DFT results

Formula, Case, Method, Remark, Result
amorphous In-Zn-O with In:Zn = 1:3, "O atom (bonded to 2 In and 2 Zn at 1.96 to 2.47 Å), defect-free, quenched sample 7", r2SCAN, "such values missed their lab check; a learned potential made the glass; the sign means little, as η is near 1", quadrupole coupling C_Q of ¹⁷O 1.65 MHz; field-gradient asymmetry η 0.94
"near-interface V_P at the Al2O3/InP(001) interface, In-terminated", "4.9 Å into the InP from interface 2, the lower cation-terminated (001) face of InP against Al2O3, at a site bonded to 4 In", HSE06, one site in one model; a metastable level; this method missed its lab check, transition level above valence band of amorphous Al2O3 (+2/+1) 1.39 eV; transition level below conduction band of amorphous Al2O3 (+2/+1) 4.05 eV; transition level above valence band of InP (+1/0) 1.14 eV; transition level below conduction band of InP (+1/0) 0.18 eV; transition level above valence band of amorphous Al2O3 (+1/0) 2.40 eV; transition level below conduction band of amorphous Al2O3 (+1/0) 3.03 eV
2H-MoTe2 (P63/mmc) with Zr on 4.17% of the Mo sites (5.4×10²⁰ cm⁻³), "bulk layered crystal, periodic array of neutral dopants, at the undoped r2SCAN+rVV10 lattice, site symmetry mm2, no spin-orbit coupling", LAK on r2SCAN+rVV10 geometries, "not checked against measurements; another form is close in energy, and other methods may prefer it; the valence band edge is ill-defined", calculated mean energy of the majority-spin impurity band in the gap (above the valence band edge) 0.80 eV; calculated bottom of the majority-spin impurity band in the gap (above the valence band edge) 0.62 eV; calculated top of the majority-spin impurity band in the gap (above the valence band edge) 0.89 eV; filling of the majority-spin impurity band in the gap 0.0 %; share on Zr of the majority-spin impurity band in the gap 1 %; share on Zr's neighbors of the majority-spin impurity band in the gap 6 %
wet-etch step in which aqueous HF2⁻ with NH4⁺ cleaves the Ge-Ge bond of GeH(GeH3)2-GeH3 (cluster model of Ge), "3 further explicit waters, etchant at 1 mol/L, its parts already together, direct path with no adduct", ωB97M-V/C-PCM//B3LYP-D4, this method missed its lab check, "Gibbs energy of the reactant complex relative to the separated reactants (25 °C) 49.4 kJ/mol; Gibbs energy of the intermediate relative to the separated reactants (with the bond broken and a new group on the center, 25 °C) 161.1 kJ/mol; Gibbs energy of the product complex relative to the separated reactants (25 °C) 59.9 kJ/mol"